Computed values

Within rev-vdW-DF2, hydrogen transfer from adsorbed CH3NCH2 to the Si-terminated (10-11) surface of hexagonal MoSi2 to form adsorbed CH3NCH (remark: this method missed its lab check) is found to have an activation barrier from the adsorbed reactant of 0.94 eV and an energy of the transition state relative to the gas-phase reactant of -1.03 eV.
CH2CO(ads) → CH2(ads) + CO(ads) on Pt(111) was studied in rev-vdW-DF2 (remark: this method missed its lab check), where its activation barrier from the adsorbed reactant equals 0.98 eV and its energy of the transition state relative to the gas-phase reactant equals -0.87 eV.
splitting of chemisorbed HBr into bromine and hydrogen adatoms on Mo(110) pre-covered by bromine at 3.6 atoms/nm² (1.12 nm² surface supercell) was studied in r2SCAN+rVV10//rev-vdW-DF2 (remark: the same calculation in rev-vdW-DF2 missed its lab check on clean surfaces' barriers; the saddle is mainly another motion than the bond's breaking), where its activation barrier from the adsorbed reactant equals 0.02 eV and its reverse activation barrier from the separately adsorbed products equals 2.56 eV.
cyclo[C(CH(CH3)2)CH2CH2CH(CH3)CH2CH2]* → cyclo[C(CH(CH3)2)CH2CH2CH(CH3)CH2CH]* + H* on Ru(10-15) was studied in r2SCAN+rVV10//rev-vdW-DF2 (remark: the same calculation in rev-vdW-DF2 missed its lab check), where its activation barrier from the adsorbed reactant equals 0.01 eV.
Within optB88-vdW//rev-vdW-DF2, the elementary step CHCN* → CH* + CN* on TiN(100) with mixed N/Ti termination (remark: the same calculation in rev-vdW-DF2 missed its lab check) is found to have an activation barrier from the adsorbed reactant of 2.19 eV.
Within optB88-vdW//rev-vdW-DF2, CH2NH2* → CH2* + NH2* on Ru/Si-terminated RuSi(110) with the CsCl structure (remark: the same calculation in rev-vdW-DF2 missed its lab check; the barrier may be too low, as DFT didn't follow the whole path) is found to have an activation barrier from the adsorbed reactant of 1.13 eV.
Within RPBE//rev-vdW-DF2, the reaction chain-C6* → 2 CCC* on Si-terminated Mo3Si(110) (chain-C6: a chain of bare carbon atoms) (remark: a much lower path may exist) is found to have an activation barrier from the adsorbed reactant of 1.87 eV.
the reaction SiHCl* → SiCl* + H* on Ni/Si-terminated NiSi(111) was studied in rev-vdW-DF2 (remark: this method missed its lab check; the saddle is mainly another motion than the bond's breaking), where its activation barrier from the adsorbed reactant equals 0.28 eV.
Within r2SCAN+rVV10//rev-vdW-DF2, the reaction AlH2(Me-amd)* → AlH(Me-amd)* + H* on Al/Rh-terminated RhAl(110) (Me-amd: N,N'-dimethylacetamidinate) (remark: the same calculation in rev-vdW-DF2 missed its lab check) is found to have an activation barrier from the adsorbed reactant of 0.05 eV and an energy of the transition state relative to the gas-phase reactant of -3.84 eV.
Within optB88-vdW//rev-vdW-DF2, the loss of one H atom from adsorbed CHCHCHCHC to the Co(0001) surface, leaving CCHCHCHC* and H* (remark: the same calculation in rev-vdW-DF2 missed its lab check) is found to have an activation barrier from the adsorbed reactant of 0.25 eV.
Within rev-vdW-DF2, the reaction Si(CH3)(OCH(CH2N(CH3)2)(CH3))* → SiOCH(CH2N(CH3)2)(CH3)* + CH3* on Ni(111) (remark: this method missed its lab check) is found to have an activation barrier from the adsorbed reactant of 1.00 eV.
Within r2SCAN+rVV10//rev-vdW-DF2, the reaction Rh(CH2CHCH2)3* → Rh(CH2CHCH2)2* + CH2CHCH2* on Rh(211) (remark: the same calculation in rev-vdW-DF2 missed its lab check; it probably has a faster way to split; DFT didn't follow the whole path; the slab's lower magnetic state isn't used) is found to have an activation barrier from the adsorbed reactant of 0.22 eV and an energy of the transition state relative to the gas-phase reactant of -4.77 eV.
Within optB88-vdW//rev-vdW-DF2, the reaction SiCl4* → SiCl3* + Cl* on Si-terminated HfSi(210) (axes b < c < a) (remark: the same calculation in rev-vdW-DF2 missed its lab check; the saddle is mainly another motion than the bond's breaking) is found to have an activation barrier from the adsorbed reactant of 0.26 eV and an energy of the transition state relative to the gas-phase reactant of -0.48 eV.
the loss of one H atom from adsorbed CH3CH2C(O)CHCHCHCH to the Ir(111) surface, leaving CH3CHC(O)CHCHCHCH* and H* was studied in r2SCAN+rVV10//rev-vdW-DF2 (remark: the same calculation in rev-vdW-DF2 missed its lab check), where its activation barrier from the adsorbed reactant equals 0.39 eV.
the reaction Al(CH3)3* → Al(CH3)2* + CH3* on Al-terminated RuAl(100) precovered with 6.5 CH3 per nm² (1.07 nm² surface supercell) was studied in RPBE//rev-vdW-DF2 (remark: the layer rearranges into a higher form than its reference, and a lower one may exist; only an estimate, as no saddle converged; the reactant is unbound in this method, so this means little), where its activation barrier from the adsorbed reactant equals 2.11 eV.
the surface reaction SiHBr2(a) → SiHBr(a) + Br(a) on the Si termination of TiSi(210) (unit cell axes b < c < a) was studied in r2SCAN+rVV10//rev-vdW-DF2 (remark: the same calculation in rev-vdW-DF2 missed its lab check), where its activation barrier from the adsorbed reactant equals 0.13 eV.
the reaction Mo((CH3)3CN)2(HN(CH3)2)(N(CH3)2)(NH)* → Mo((CH3)3CN)2(N(CH3)2)(NH)* + HN(CH3)2* on Mo/N-terminated β-Mo2N(001) was studied in rev-vdW-DF2 (remark: this method missed its lab check), where its activation barrier from the adsorbed reactant equals 0.10 eV.
Within RPBE//rev-vdW-DF2, the reaction CHCHCHCHCH* → CHCHCCHCH* + H* on Si-terminated PtSi(011) (axes b < a < c) is found to have an activation barrier from the adsorbed reactant of 0.95 eV.
Within rev-vdW-DF2, the reaction CH2C(CH2)NCHC* → CH2C(CH2)N* + CHC* on Si-terminated NiSi2(111) (remark: this method missed its lab check) is found to have an activation barrier from the adsorbed reactant of 1.46 eV.
the reaction Ti(N(CH3)2)2(CH3)Cl* → Ti(N(CH3)2)2Cl* + CH3* on Al-terminated γ-TiAl(110) was studied in optB88-vdW//rev-vdW-DF2 (remark: the same calculation in rev-vdW-DF2 missed its lab check), where its activation barrier from the adsorbed reactant equals 0.55 eV.
Within optB88-vdW//rev-vdW-DF2, dissociation of adsorbed CH2OH into CHOH* and H* on Si-terminated Mo5Si3(110) (remark: the same calculation in rev-vdW-DF2 missed its lab check; the barrier may be too low, as DFT didn't follow the whole path) is found to have an activation barrier from the adsorbed reactant of 0.71 eV.
Ir–PF3 bond cleavage in adsorbed Ir(PF3) to give adsorbed fragments on Si-terminated IrSi(011) (lattice constants b < a < c) was studied in rev-vdW-DF2 (remark: this method missed its lab check), where its activation barrier from the adsorbed reactant equals 1.81 eV.
the reaction Al(CH3CH(CH2)CH3)2(iPr-amd)* → Al(CH3CH(CH2)CH3)2* + iPr-amd* on Al/Co-terminated CoAl(110) (iPr-amd: N,N'-diisopropylacetamidinate) was studied in RPBE//rev-vdW-DF2 (remark: the reactant is unbound in this method, so this means little), where its activation barrier from the adsorbed reactant equals 0.02 eV.
Within rev-vdW-DF2, H atom transfer from adsorbed CH3CH(CH3)NH to the Al-terminated θ-CuAl2(001) surface, leaving CH3CH(CH3)N* (remark: this method missed its lab check) is found to have an activation barrier from the adsorbed reactant of 1.21 eV.
Within RPBE//rev-vdW-DF2, dissociation of adsorbed SiHF3 into SiHF2* and F* on Si-terminated C54 TiSi2(111) (remark: a pose with a barely broken bond is lower; a lower path, on which other bonds change too, may exist) is found to have an activation barrier from the adsorbed reactant of 1.43 eV.